Computed values

Q: What does rev-vdW-DF2 give for AlHBr adsorbed on Al-terminated γ-TiAl(110) (remark: some starts fell apart, so it may be short-lived)?
A: The shortest bond from adsorbate Al to surface Al is 2.58 Å, the shortest bond from adsorbate Al to surface Ti is 2.60 Å, the shortest bond from adsorbate H to surface Al is 1.75 Å, the Al-Br bond length within the adsorbate is 2.31 Å and the Al-H bond length within the adsorbate is 1.79 Å.

Q: What does rev-vdW-DF2 give for Al(N(CH3)2)I2 adsorbed on Al/Sc-terminated Al3Sc(111)?
A: The shortest bond from adsorbate Al to surface Al is 2.70 Å, the shortest bond from adsorbate Al to surface Sc is 2.92 Å, the shortest bond from adsorbate N to surface Sc is 2.50 Å, the shortest bond from adsorbate I to surface Sc is 3.17 Å, the Al-N bond length within the adsorbate is 1.88 Å and the C-N bond length within the adsorbate is 1.48 Å.

Task: estimate the rev-vdW-DF2 result for Al(C2H5)2(dmap) adsorbed on Al-terminated θ-CuAl2(001) (dmap: 1-dimethylamino-2-propoxide).
Answer: shortest bond from adsorbate Al to surface Al 2.80 Å, shortest bond from adsorbate O to surface Al 1.90 Å, shortest bond from adsorbate N to surface Al 2.23 Å, longest Al-C bond length within the adsorbate 2.01 Å, longest C-C bond length within the adsorbate 1.54 Å and Al-O bond length within the adsorbate 1.90 Å